First-principles data

## a-InGaZnO4 model prepared by cooling at 270 K/ps, O atom (bonded to 2 In, 1 Ga and 1 Zn; 3.24 Å from the defect) at an O vacancy (charge 0; the missing O was bonded to 2 In and 2 Zn; nearest metals Zn at 1.5 Å, Zn at 1.9 Å, In at 1.9 Å, In at 2.4 Å and Ga at 3.5 Å)
LAK on r2SCAN geometries results
remark: such values missed their lab check; a learned potential made the glass; the sign means little, as η is near 1
C_Q(¹⁷O): -1.70 MHz